First-principles data

NdAgSn (P63mc) | r²SCAN | shortest Ag–Sn distance: 2.84 angstrom | shortest Nd–Ag distance: 3.14 angstrom
Fr₂CeAgCl₆ (Fm3̄m) | r2SCAN+U | E above hull: 0.0 meV/atom | mass density: 4.56 g/cm3
Hf₃Ag₂ (I4/mmm) | r²SCAN | shear modulus: 49.6 GPa | Young's modulus E: 131 GPa | lateral contraction ratio ν: 0.32 | mass density: 12.5 g/cm3 | bulk modulus of elasticity: 119 GPa | universal anisotropy index (5G_V/GR + KV/KR − 6): 1.8
K₂CdPb (Cmcm) | r²SCAN | effective hole mass parallel to a: 0.35 mₑ | mh* along c: 0.81 mₑ | effective mass of holes in the b direction: 2.3 mₑ
C₄H₆CuN₆S₂ (P2₁/c) | r2SCAN+rVV10 | net magnetization: 0.00 μB per atom
Ca₂GeN₂ (Cmce) | r²SCAN | mean atomic volume: 15.7 A^3/atom
C₆H₁₃HgNO₂Se (P2₁) | r2SCAN+rVV10 | N 2p electron count per atom (filled states): 4.0 | occupied N 2p band centre relative to the VBM: -6.24 eV | H 1s electron count per atom (filled states): 0.6 | occupied H 1s band centre relative to the VBM: -5.72 eV | Hg 5d electron count per atom (filled states): 9.8 | occupied Hg 5d band centre relative to the VBM: -6.17 eV
KYMgSe₃ (Cmcm) | r2SCAN+rVV10 | shortest Mg–Se distance: 2.51 angstrom | shortest Y–Se distance: 2.88 angstrom | shortest K–Se distance: 3.32 angstrom